First-principles data

When La<sub>6</sub>Zn<sub>2</sub>N (P2<sub>1</sub>/c) is calculated with r2SCAN meta-GGA, the μ_0M_s is 0.044 T and the Fermi-level spin polarization is 33 %.
When LuCo3P2 (Pmmn) is calculated with r2SCAN meta-GGA, the μ_0M_s is 0.17 T and the Fermi-level spin polarization is 8 %.
When Ca<sub>6</sub>As<sub>2</sub>N (P2<sub>1</sub>/c) is calculated with r²SCAN+rVV10, the μ_0M_s is 0.050 T and the Fermi-level spin polarization is 99 %.
When Sc2CuGe2 (C2/m) is calculated with r2SCAN meta-GGA, the μ_0M_s is 0.052 T and the Fermi-level spin polarization is -22 %.
We ran r²SCAN+U on LiV4OF11 (P1) and found that its μ_0M_s is 0.46 T.
When Hg3UF6 (P-31m) is calculated with r²SCAN+rVV10, the μ_0M_s is 0.069 T and the Fermi-level spin polarization is 0.0 %.
We ran r²SCAN+U on Ce(OH)<sub>2</sub>Cl (P2<sub>1</sub>/m) and found that its μ_0M_s is 0.15 T.
We ran r²SCAN+U+rVV10 on CsTiGeI<sub>6</sub> (C2) and found that its μ_0M_s is 0.028 T.
When RbNp<sub>2</sub>Cl<sub>8</sub> (P-1) is calculated with r²SCAN+U, the μ_0M_s is 0.28 T and the Fermi-level spin polarization is 100 %.
When Cs<sub>3</sub>Ce<sub>3</sub>MnS<sub>8</sub> (R-3m) is calculated with r²SCAN+rVV10, the μ_0M_s is 0.15 T and the Fermi-level spin polarization is 100 %.
We ran r²SCAN+U on Mn6OF11 (C2) and found that its μ_0M_s is 0.46 T.
When Rb<sub>2</sub>KMgF<sub>6</sub> (I4/m) is calculated with r2SCAN meta-GGA, the μ_0M_s is 0.066 T and the Fermi-level spin polarization is -100 %.
When ScMg2 (Cmcm) is calculated with r2SCAN meta-GGA, the μ_0M_s is 0.033 T and the Fermi-level spin polarization is -2 %.
When LaTiTe3 (C2/m) is calculated with r²SCAN+rVV10, the μ_0M_s is 0.077 T and the Fermi-level spin polarization is 77 %.
We ran r²SCAN+rVV10 on Ba6RhS2I3 (C2/m) and found that its μ_0M_s is 0.046 T and its Fermi-level spin polarization is 22 %.
We ran r²SCAN+U on AcZnPuO<sub>6</sub> (P312) and found that its μ_0M_s is 0.086 T.
We ran r²SCAN+rVV10 on CuRe<sub>2</sub>O<sub>8</sub>·4H<sub>2</sub>O (P-1) and found that its μ_0M_s is 0.047 T.
We ran r²SCAN+rVV10 on Tl<sub>2</sub>U<sub>2</sub>Se<sub>5</sub> (Cmce) and found that its μ_0M_s is 0.19 T.
We ran r²SCAN+U on ZnMn<sub>2</sub>GeO<sub>6</sub> (R3) and found that its μ_0M_s is 0.92 T.
When CrFeRu<sub>2</sub> (P4/mmm) is calculated with r2SCAN meta-GGA, the μ_0M_s is 0.16 T and the Fermi-level spin polarization is -9 %.
We ran r²SCAN+rVV10 on RbNaNbCl<sub>6</sub> (P-31c) and found that its μ_0M_s is 0.042 T.
When Pu<sub>2</sub>Pt (Pnma) is calculated with r2SCAN meta-GGA, the μ_0M_s is 1.82 T and the Fermi-level spin polarization is 71 %.
We ran r2SCAN meta-GGA on Nb6MnGa (Pm-3) and found that its μ_0M_s is 0.039 T and its Fermi-level spin polarization is 1 %.
We ran r²SCAN+U on CaEuFeNbO6 (F-43m) and found that its μ_0M_s is 0.19 T and its Fermi-level spin polarization is 100 %.